## amorphous Ga-Zn oxide (Ga:Zn = 5:1), Ga atom (bonded to 4 O at 1.83 to 1.86 Å) (the higher in coupling of 2 such), defect-free, quenched sample 6
LAK on r2SCAN geometries results
remark: such values missed their lab check; a learned potential made the glass
quadrupole coupling C_Q of ⁷¹Ga: 11.4 MHz

## amorphous Ga-Zn oxide (Ga:Zn = 2:1), Ga atom (bonded to 4 O; 2.94 Å from the defect) at interstitial H (charge -1; as H on metal; nearest metals Ga at 1.6 Å, Ga at 2.5 Å, Zn at 2.6 Å, Ga at 2.9 Å and Ga at 3.1 Å)
LAK on r2SCAN geometries results
remark: such values missed their lab check; a learned potential made the glass; usually not the lowest form at this charge; the sign means little, as η is near 1
quadrupole coupling C_Q of ⁷¹Ga: 13.5 MHz

## non-crystalline Ga₂O₃, Ga atom (bonded to 4 O; 3.98 Å from the defect) at interstitial H (charge -1; as H on metal; nearest metals Ga at 1.6 Å, Ga at 2.0 Å, Ga at 3.1 Å, Ga at 3.6 Å and Ga at 3.6 Å)
HSE06 on r2SCAN geometries results
remark: such values missed their lab check; a learned potential made the glass; usually not the lowest form at this charge
quadrupole coupling C_Q of ⁷¹Ga: -12.1 MHz

## amorphous In-Ga oxide (In:Ga = 1:5), Ga atom (bonded to 4 O at 1.82 to 1.89 Å) (the 5th highest in coupling of 5 such), defect-free, quenched sample 6
LAK on r2SCAN geometries results
remark: such values missed their lab check; a learned potential made the glass
quadrupole coupling C_Q of ⁷¹Ga: -17.6 MHz

## a-In-Ga-O (cation ratio In:Ga = 1:2), Ga atom (bonded to 4 O at 1.81 to 1.89 Å), quenched structure 7, no defects
r2SCAN with semicore states results
remark: such values missed their lab check; a learned potential made the glass
quadrupole coupling C_Q of ⁷¹Ga: 21.8 MHz

## a-Ga-Zn-O (cation ratio Ga:Zn = 1:1), Ga atom (bonded to 4 O; 3.92 Å from the defect) at interstitial H (charge -1; as a hydroxyl; nearest metals Zn at 2.4 Å, Zn at 2.4 Å, Zn at 2.6 Å, Zn at 2.7 Å and Zn at 3.2 Å)
HSE06 on r2SCAN geometries results
remark: such values missed their lab check; a learned potential made the glass; metals trap two of the electrons; includes a lasting rearrangement of the glass
quadrupole coupling C_Q of ⁷¹Ga: -9.9 MHz

## a-InGaZnO (In:Ga:Zn = 1:2:1), Ga atom (with a share of the trapped electrons; neighbours O at 1.88, 1.90 and 1.93 Å; nearest metal In at 2.70 Å; 1.42 Å from the defect) at an O vacancy (charge 0; the missing O was bonded to 1 In and 3 Ga; nearest metals Ga at 1.4 Å, In at 2.0 Å, Ga at 2.3 Å, Ga at 2.6 Å and Ga at 3.5 Å)
r2SCAN results
remark: such values missed their lab check; a learned potential made the glass
quadrupole coupling C_Q of ⁷¹Ga: 15.2 MHz
field-gradient asymmetry η: 0.46

## amorphous In-Ga oxide (In:Ga = 3:1), Ga atom (bonded to 4 O; 3.89 Å from the defect) at an O vacancy (charge +2; the missing O was bonded to 3 In; nearest metals In at 2.4 Å, In at 2.6 Å, In at 2.8 Å, In at 2.8 Å and Ga at 2.9 Å)
LAK on r2SCAN geometries results
remark: such values missed their lab check; a learned potential made the glass
quadrupole coupling C_Q of ⁷¹Ga: 14.1 MHz

## amorphous In-Ga-Zn oxide (In:Ga:Zn = 1:4:1), Ga atom (bonded to 4 O; 2.74 Å from the defect) at interstitial H (charge -1; as H on metal; nearest metals Ga at 1.7 Å, Ga at 1.8 Å, Ga at 2.7 Å, Ga at 2.9 Å and Zn at 3.2 Å)
HSE06 on r2SCAN geometries results
remark: such values missed their lab check; a learned potential made the glass; usually not the lowest form at this charge
quadrupole coupling C_Q of ⁷¹Ga: 19.9 MHz